Calculated properties

With r2SCAN, we obtain for tetragonal CeCoGe3 (I4mm) an elastic constant (C11) of 186 GPa, an elastic constant (C12) of 60.6 GPa, an elastic constant (C13) of 61.9 GPa, an elastic constant (C33) of 181 GPa, an elastic constant (C44) of 46.1 GPa and an elastic constant (C66) of 65.9 GPa.
With r2SCAN, we obtain for monoclinic Ca2Cu3Zn2 (C2/m) an elastic constant (C46) of 6.9 GPa.
Calculations on C14H15NO3S (P21) with r2SCAN+rVV10 yield an elastic constant (C11) of 13.3 GPa, an elastic constant (C12) of 8.0 GPa, an elastic constant (C13) of 8.6 GPa, an elastic constant (C22) of 21.2 GPa, an elastic constant (C23) of 9.6 GPa and an elastic constant (C33) of 20.4 GPa.
With r2SCAN, we obtain for cubic MnZr4S8 (F-43m) an elastic constant (C11) of 84.0 GPa, an elastic constant (C12) of 47.9 GPa and an elastic constant (C44) of 26.7 GPa.
With r2SCAN, we obtain for orthorhombic FeRh2Al8 (Immm) an elastic constant (C11) of 278 GPa, an elastic constant (C12) of 71.7 GPa, an elastic constant (C13) of 103 GPa, an elastic constant (C22) of 190 GPa, an elastic constant (C23) of 100 GPa and an elastic constant (C33) of 219 GPa.
With r2SCAN, we obtain for triclinic Ba7Rh2Ag2 (P-1) an elastic constant (C44) of 8.7 GPa, an elastic constant (C55) of 4.4 GPa, an elastic constant (C66) of 5.8 GPa, an elastic constant (C14) of 1.0 GPa, an elastic constant (C15) of -4.9 GPa and an elastic constant (C16) of 2.6 GPa.
With r2SCAN, we obtain for monoclinic Ca3Cu2Sn4 (C2/m) an elastic constant (C11) of 74.6 GPa, an elastic constant (C12) of 48.6 GPa, an elastic constant (C13) of 31.0 GPa, an elastic constant (C22) of 100 GPa, an elastic constant (C23) of 20.6 GPa and an elastic constant (C33) of 110 GPa.
Calculations on hexagonal ZrPdAl (P-62c) with r2SCAN yield an elastic constant (C11) of 227 GPa, an elastic constant (C12) of 93.4 GPa, an elastic constant (C13) of 124 GPa, an elastic constant (C33) of 178 GPa and an elastic constant (C44) of 82.5 GPa.
Calculations on orthorhombic Y4SbP2 (Cmcm) with r2SCAN+rVV10 yield an elastic constant (C44) of 37.3 GPa, an elastic constant (C55) of 45.4 GPa and an elastic constant (C66) of 64.0 GPa.
With r2SCAN, we obtain for ScNi2In (Fm-3m) an elastic constant (C11) of 183 GPa, an elastic constant (C12) of 108 GPa and an elastic constant (C44) of 80.6 GPa.
Calculations on triclinic As2Te2S (P-1) with r2SCAN+rVV10 yield an elastic constant (C44) of 8.0 GPa, an elastic constant (C55) of 12.6 GPa, an elastic constant (C66) of 7.8 GPa, an elastic constant (C14) of -0.3 GPa, an elastic constant (C15) of 1.2 GPa and an elastic constant (C16) of 5.1 GPa.
With r2SCAN, we obtain for tetragonal Ta2Nb5 (I4/mmm) an elastic constant (C11) of 257 GPa, an elastic constant (C12) of 147 GPa, an elastic constant (C13) of 144 GPa, an elastic constant (C33) of 261 GPa, an elastic constant (C44) of 15.6 GPa and an elastic constant (C66) of 28.8 GPa.
With r2SCAN+rVV10, we obtain for triclinic Er(IO3)3·2H2O (P-1) an elastic constant (C45) of -0.8 GPa, an elastic constant (C46) of 0.9 GPa and an elastic constant (C56) of 4.0 GPa.
With r2SCAN+U, we obtain for monoclinic MnCrTeO6 (C2/c) an elastic constant (C46) of 32.3 GPa.
With r2SCAN, we obtain for U2Mo3Si4 (P21/c) an elastic constant (C44) of 90.8 GPa, an elastic constant (C55) of 96.9 GPa, an elastic constant (C66) of 117 GPa, an elastic constant (C15) of -17.1 GPa, an elastic constant (C25) of -3.4 GPa and an elastic constant (C35) of 13.7 GPa.
With r2SCAN, we obtain for tetragonal Ti4Ga5Al (P4/m) an elastic constant (C11) of 213 GPa, an elastic constant (C12) of 64.1 GPa, an elastic constant (C13) of 79.5 GPa, an elastic constant (C33) of 198 GPa, an elastic constant (C44) of 107 GPa and an elastic constant (C66) of 72.2 GPa.